Calculated properties

reaction Mo(N(CH3)2)(NH2)* → Mo(N(CH3)2)(NH)* + H* on Mo/N-terminated β-Mo2N(001)
functional: rev-vdW-DF2
TS N···H distance (bond cleavage): 1.44 Å
rigid-slab imaginary frequency at the first-order saddle point, given as a positive number: 1344 1/cm
transition-state net Bader charge of the adsorbate: -0.60 e
zero-point energy correction to the forward activation energy: -0.20 eV

cubic IrAl (space group #221), H at an interstitial site (Hᵢ)
functional: PBEsol + defect scattering theory
remark: not checked against measurements; spin-orbit coupling would change it
specific residual resistivity (dilute limit): 9.04 μΩ cm per at.%

m-HfO₂ (P21/c) with Ce on 6.25% of cation sites, dopants filling adjacent cation planes in turn normal to the polar-phase b axis, stress-free, Hf30Ce2O64 cell
functional: PBEsol
remark: not checked against measurements
ΔE relative to the polar Pca2_1 phase: -46.2 meV per formula unit

a single Rh adatom on bare TiN(111), ending in Ti, unreacted with the surface
functional: PBEsol
remark: the same calculation in r2SCAN+rVV10 missed its lab check; includes a change of the slab's own moment; the slab's magnetism may be an artefact
adsorption energy relative to the isolated gas-phase atom (positive = exothermic): 7.08 eV

hydroxylated m-HfO₂(-111), OH_t = 2.3 nm⁻² and OH_br = 2.3 nm⁻² (t = terminal, br = bridging), reaction O-H* + Hf(NEt2)4 → O-Hf(NEt2)3* + HNEt2 (first ligand exchange), 1.31 nm² cell
functional: HSE06-D3(BJ)//r²SCAN+rVV10
remark: r2SCAN+rVV10 missed its lab check on barriers; crowded by its periodic images
activation barrier relative to the adsorbed state: 0.04 eV
transition-state energy relative to the separated reactants: -2.27 eV
energy barrier of the reverse surface reaction, from adsorbed products: 0.23 eV

Si at the Mo(110)/TiN(111) coincidence interface with Ti-terminated TiN, one solute atom per 0.98 nm², matched at 14:13 surface cells, rotated by 0.8°, TiN strained by 0.2% and -2.7%
functional: RPBE
remark: not checked against measurements; an idealized interface, with no sites tried inside the TiN
segregation energy at the most stable site, relative to a substitutional site in bulk Mo (negative = favorable segregation): -0.43 eV

bare buckled-dimer Ge(100), p(2×2) cell, following HBr adsorption to 4.7 × 10¹⁴ molecules cm⁻², reaction HBr(g) → HBr(surface, split or whole), 1.28 nm² cell
functional: rev-vdW-DF2//r²SCAN+rVV10
remark: r2SCAN+rVV10 missed its lab check on metals; a rebuilt layer, which a real surface needn't reach
mean energy change of the reaction on going from zero to this coverage: -1.37 eV
mean reaction energy between 3.1 nm⁻² and this coverage: -0.55 eV

the gas-phase dissociative electron attachment e⁻ + AlF3(SMe2) → AlF2(SMe2) + F⁻
functional: PBE0-D3(BJ)//ωB97X-D3(BJ)
remark: not checked against measurements
reaction threshold energy from thermochemistry at 0 K: 3.54 eV

gaseous RuBr3
functional: ωB97M-V//PBE0-D3(BJ)
ground-state spin multiplicity: 4

amorphous Si₃N₄, surface groups: 4.3 NH₂/nm² + 4.3 NH/nm², reaction N-H* + HfCp(NMe2)3 → N-Hf(C5H5)(NMe2)2* + HNMe2 (HfCp(NMe2)3 = (cyclopentadienyl)tris(dimethylamido)hafnium) at a full inhibitor layer of benzotriazole (bound by benzotriazole + NH2* → C6H4N3* + NH3; 3.4 per nm²), less one molecule per cell,, 1.16 nm² cell
functional: ωB97M-V//r²SCAN+rVV10
remark: not checked against measurements; its edge-sharing tetrahedra may be unusually reactive; one patch of a glass that a learned potential made; the slab has a lower form
transition-state energy relative to the separated reactants: 0.32 eV
activation energy from the adsorbed state: 1.53 eV
ΔETS = ETS(with inhibitor) − ETS(without inhibitor), best site on each surface: 0.86 eV
reaction energy before product desorption, relative to the separated reactants: 0.02 eV
ΔE_rxn (separated reactants → separated products): 0.04 eV

GaP, interstitial Cu diffusion, path: the lowest for long-range travel, charge +1
functional: r2SCAN
remark: not checked against measurements
lowest principal component of the activation elastic dipole tensor, transition state minus the orientation average of the ground state (positive if the crystal expands): -0.8 eV
intermediate principal value of the saddle-point elastic dipole tensor relative to the orientation-averaged ground state (positive = expansive): -0.3 eV
max. principal value of the migration dipole tensor, transition state minus orientational average of the ground state (> 0 for expansion): 0.2 eV

Al–H bond scission of AlH* to Al* + H* over Cu(111)
functional: RPBE//rev-vdW-DF2
activation energy from the adsorbed reactant: 0.71 eV

In-Ga-Zn oxide (amorphous, 5:1:3 metal atomic ratio), O atom (bonded to 1 In, 1 Ga and 1 Zn; 3.22 Å from the defect) at an O vacancy (charge +2; the missing O was bonded to 2 In, 1 Ga and 1 Zn; nearest metals In at 2.3 Å, In at 2.3 Å, Zn at 2.5 Å, Ga at 2.9 Å and In at 3.3 Å)
functional: LAK on r²SCAN geometries
remark: such values missed their lab check; a learned potential made the glass; the structure isn't a minimum in HSE06; includes a lasting rearrangement of the glass
NQCC C_Q for ¹⁷O: 5.33 MHz

Si, Mo substitutional (Mo(Si)), charge 0, spin 1, about Td symmetry, nucleus: Mo with 4 Si at 2.44 to 2.45 Å, part of the defect and with the most spin
functional: HSE06
remark: transition-metal guests' couplings missed their lab check; the orbital term is left out, and may be large
smallest-magnitude principal value of the ⁹⁵Mo hyperfine tensor: 33.0 MHz
⁹⁵Mo principal hyperfine coupling constant of intermediate magnitude: 33.0 MHz
⁹⁵Mo HFC tensor principal component (largest in magnitude): 33.0 MHz
core-polarization contribution to the isotropic ⁹⁵Mo hyperfine constant: 14.1 MHz

defect complex of an oxygen vacancy and an added hydrogen atom near the a-HfO₂/a-InGa₃Zn₂O₈ heterointerface, 5.8 Å into the amorphous HfO2 from interface 1
functional: HISS
remark: one site in one model; shallow levels aren't counted; the passivant doesn't stay bonded at the defect
charge state stable throughout the band gap of amorphous InGa₃Zn₂O₈: 3 e

monoclinic Hf₀.₅Zr₀.₅O₂, space group P21/c, with Sc on 12.5% and Nb on 12.5% of cation sites, stress-free, one quasi-random Hf12Zr12Sc4Nb4O64 cell
functional: HSE06 on r²SCAN+rVV10 geometries
remark: not checked against measurements
ΔE relative to the polar Pca2_1 phase: -64.9 meV per formula unit